compound & system & method & remark & result \\
\hline
solution-phase exchange [VO2(OH)2]⁻ + C6H8O7 ⇄ [VO(C6H5O7)(OH)(H2O)]⁻ + H2O (solvent: water) & ligand, in any protonation state: citrate & r2SCAN-D4/SMD//B3LYP-D4 with no outer waters & not checked against measurements, and ωB97M-V/SMD's mean absolute error on binding constants is 9.3 log units & log K at 25 °C 5.9 \\
initial complex of GaHF2 with BH3 on the gas-phase ligand-exchange pathway to GaH2F + BH2F & spin-zero state & ωB97X-D3(BJ) & - & interatomic distance R(Ga-F) for the bond cleaved during the reaction 1.74 Å; MBO(Ga–F) for the bond broken during the reaction 1.04; interatomic distance R(B-H) for the bond cleaved during the reaction 1.30 Å; MBO(B–H) for the bond broken during the reaction 0.50; separation of the gallium and hydrogen atoms between which the reaction forms a bond 1.76 Å; MBO(Ga–H) for the bond formed during the reaction 0.45 \\
hexagonal gallium mononitride & Ca_Ga-Fe_Ga complex, charge -1, spin 5/2, about Cs symmetry, nucleus: Ga with 4 N at 1.94 to 1.95 Å, 3.15 Å from the atom with the most spin, mean of 2 alike & r2SCAN on HSE06 geometries & the isotropic part lacks core polarization; in a test radical the isotropic part was over 25% off the all-electron value & ⁶⁹Ga isotropic hyperfine coupling 7.45 MHz; ⁶⁹Ga anisotropic hyperfine parameter b (A∥ = a + 2b) 0.89 MHz \\
SiO2(101) (α-cristobalite, 4.9 single silanols/nm²) & reaction O-H* + Si2Cl6 + NMe3 → O-Si(SiCl3)Cl2* + NMe3·HCl (first ligand exchange; SiCl3 = trichlorosilyl), 1.63 nm² surface cell & rev-vdW-DF2//r2SCAN+rVV10 & not checked against measurements; other bonds change too & E_rxn (non-interacting reactants to non-interacting products) -1.16 eV; relative energy of the adsorbed product state before desorption (separated reactants = 0) -2.53 eV; volatile by-product desorption energy 1.37 eV \\